Computed values

r2SCAN run on SnGaSr₂ (space group P2₁/m) finished: reflectivity (450 nm) = 45 %, reflectivity (550 nm) = 46 %, reflectivity (633 nm) = 46 %, reflectivity (650 nm) = 46 %
r²SCAN+rVV10 run on Ba8AuSb5 (space group I-4) finished: modulus of rigidity (G) = 17.1 GPa, Young modulus = 42.8 GPa, ν = 0.25, volumetric mass density = 5.62 g/cm^3, incompressibility K = 28.9 GPa, A_U = 0.35